BiSb3TeS5 in #6 | r2SCAN (remark: doubtful: it includes the strain energy of another functional's geometry) | mixing energy relative to BiSb3S6 and BiSb3Te6 in the P21/m structure 29.34 meV per atom